Simulation summary

InGaZnO4 in a low-density amorphous state at 4.75 g/cm³, Zn atom (bonded to 3 O at 1.87 to 1.89 Å), defect-free, quenched sample 8 / DFT-r2SCAN (remark: such values missed their lab check; a learned potential made the glass) / quadrupole coupling C_Q of ⁶⁷Zn 54.2 MHz / field-gradient asymmetry η 0.14